Calculated properties

SnAuHf4N2 (space group P-6m2, #187) was studied in r2SCAN+SOC, where its average DOS within approximately ±0.2 eV of the Fermi level equals 0.339 states/eV per atom.

Within r²SCAN, Bi2SnBa2 (space group P4/mbm, #127) (remark: doubtful) is found to have an average DOS within approximately ±0.2 eV of the Fermi level of 0.454 states/eV per atom.

AlRh2Ti (space group I4/mmm, #139) was studied in r2SCAN+rVV10, where its average DOS within approximately ±0.2 eV of the Fermi level equals 0.326 states/eV per atom and its mean Fermi velocity ⟨v_F⟩ equals 5.431 10⁵ m/s.

Within HSE, a film, in (110) orientation, of Pt3Ru (parent-cubic {100} orientation, with a thickness of about 10 Å) is found to have an average DOS within approximately ±0.2 eV of the Fermi level of 0.786 states/eV per atom.

the (10-10) Ni3Mg surface (space group P63/mmc, #194) (8.9 Å thick layer) was studied in v2-sregTM, where its average DOS within approximately ±0.2 eV of the Fermi level equals 0.797 states/eV per atom, its spin polarization around the Fermi energy equals -56.16 % and its maximum site-projected spin moment equals 0.561 μB.

Within r2SCAN+D3(BJ)-ATM, Ga3Pt2Mg4 (space group C2/m, #12) is found to have an average DOS within approximately ±0.2 eV of the Fermi level of 0.235 states/eV per atom.

Within r²SCAN, a film, in (100) orientation, of CuRuCaSi2 (around 8 angstroms thick, outermost calcium swapped out for strontium) is found to have an average DOS within approximately ±0.2 eV of the Fermi level of 0.549 states/eV per atom.

Within HSEsol, the (100) Co2RhNb2 surface (space group P4/mbm, #127) (13.5 Å thick layer) is found to have an average DOS within approximately ±0.2 eV of the Fermi level of 0.564 states/eV per atom.

The (101) surface of LaSc5Rh4 (space group P4/mmm) (12.6 Å film) was studied in r²SCAN (remark: doubtful), where its average DOS within approximately ±0.2 eV of the Fermi level equals 0.624 states/eV per atom.

the (110) CuNiPd surface (space group I4mm, #107) (3.7 Å thick layer) was studied in r²SCAN, where its average DOS within approximately ±0.2 eV of the Fermi level equals 0.752 states/eV per atom, its spin polarization around the Fermi energy equals -50.36 % and its maximum site-projected spin moment equals 1.013 μB.

the (001) CrW surface (space group Imma, #74) (12.8 Å thick layer) was studied in BLYP, where its average DOS within approximately ±0.2 eV of the Fermi level equals 0.837 states/eV per atom.

The (311) surface of IrSn2 (space group Fm-3m) (7.7 Å film) was studied in GGA-PBEsol, where its average DOS within approximately ±0.2 eV of the Fermi level equals 0.756 states/eV per atom.